Within a mean-field microkinetic model on r2SCAN+rVV10//rev-vdW-DF2 (worse than guessing on published processes), Rh growth on Rh(100) by thermal ALD, half-cycle A: Rh(CH2CHCH2)(CO)2, half-cycle B: HCOOH (doses: 10 Pa for 2 s then 100 Pa for 10 s, with 5 s purges) (remark: this model missed its lab check; the model has no sink for the precursor's carbon, so any that stays limits growth; saturation is unsure, as dense layers rebuild the surface; no growth of Rh, with solid C favoured; that may be false, as this functional puts deposition too far uphill) is found to have a net areal density of Rh atoms added per cycle at 100 °C of 0.00 atoms/nm², a net areal density of Rh atoms added per cycle at 200 °C of 0.00 atoms/nm² and a net areal density of Rh atoms added per cycle at 300 °C of 0.10 atoms/nm².
Within a mean-field microkinetic model on rev-vdW-DF2 (worse than guessing on published processes), thermal atomic layer deposition of RhSi from cyclopentadienylbis(ethylene)rhodium(I) and then Si2H6 on the silicon-terminated RhSi(011) surface (MnP structure, b < a < c) (doses: 10 Pa for 2 s then 100 Pa for 10 s, with 5 s purges) (remark: this model missed its lab check; the model has no sink for the precursor's carbon, so any that stays limits growth; no growth of RhSi; that may be false, as this functional puts deposition too far uphill) is found to have a net areal density of Rh atoms added per cycle at 100 °C of 0.00 atoms/nm² and a net areal density of Si atoms added per cycle at 100 °C of 0.00 atoms/nm².